First-principles data

At the r²SCAN level, Fe impurity at the Σ5 (310)[001] symmetric tilt grain boundary in face-centered cubic Cu (substituting on the most open Cu site, one solute atom per 0.81 nm²) (remark: this method missed its lab check) shows a segregation energy from a substitutional site in bulk Cu (negative if bound) of -0.27 eV.